Calculated properties

Formula	Space group	System	expt.	Method	ΔE_f [eV/atom]
ordered In0.5Al0.5N	Pna2_1, #33	spin-unpolarized	-	r2SCAN+rVV10	-0.9
Ni3Pd2Cu3	P4mm, #99	-	-	r2SCAN	0.0
ordered Sc0.25Al0.75N	Pm-3m, #221	-	-	r2SCAN	-1.5
GeSbAsSe5	Pnma, #62	-	-	r2SCAN+rVV10	-0.2
Bi2Sc4Se9	C2/m, #12	-	-	r2SCAN+rVV10	-1.4
SbPSe4	C2/m, #12	-	-	r2SCAN+rVV10	-0.1
MnFeO2(OH)	P-1, #2	-	-	r2SCAN+U+rVV10	-1.6
FeSiB	C2/m, #12	-	-	r2SCAN	-0.2
Cu3Be2O5	P4_2/mmc, #131	-	-	r2SCAN+U	-1.7
silicon monoxide	Pmna, #53	-	SiO (amorphous): formation enthalpy = -445.6 kJ/mol (298 K)	r2SCAN+rVV10	-1.9
lithium indium diselenide	Pmc2_1, #26	-	-	r2SCAN+rVV10	-1.0
Zn3FeO4	Pmn21	-	-	r2SCAN+U	-1.6
Cs2LiCl3	Pnma	-	-	r2SCAN0	-2.2
Sr2Al2O5	Pca21	-	-	r2SCAN	-3.2
NaNbO3	Fd-3m	-	NaNbO3 (Pbcm): formation enthalpy = -1315.9 kJ/mol (298 K)	r2SCAN	-2.6
PrAuSbAs	P4/nmm, #129	-	-	r2SCAN	-0.8
NaTiVO5	P21/c	no spin	-	r2SCAN	-2.8
CaCdSe2	Pnma, #62	-	-	r2SCAN	-1.5
Er2LuC2	Fddd	-	-	r2SCAN	-0.5
Fr2CsAu3Bi2	R-3m	-	-	r2SCAN	-0.4
Ba2CuInS4	P2_1/m, #11	-	-	r2SCAN	-1.5
CoIr2S5	Pmn21	-	-	r2SCAN+rVV10	-0.5
Cu5Te2F	P1, #1	-	-	r2SCAN+rVV10	-0.4
Ge2SeS	P21/m	-	-	r2SCAN+rVV10	-0.2
Sc2InN3	P4/nmm, #129	-	-	r2SCAN	-1.4
NiCu2GeAs3	P-1, #2	spin-unpolarized	-	r2SCAN+rVV10	-0.1
AgGa2As	Pmm2, #25	-	-	r2SCAN+rVV10	-0.1
Ba2Sr3Si7	P-62m, #189	-	-	r2SCAN	-0.5
HfRu2Se6	Pnnm, #58	-	-	r2SCAN+rVV10	-0.6
Y8O11	P2_12_12_1, #19	spin-unpolarized	-	r2SCAN	-3.7
Ni3SnO5	C2, #5	-	-	r2SCAN+U+rVV10	-1.4
Zn5O4	Cm, #8	-	-	r2SCAN	-1.4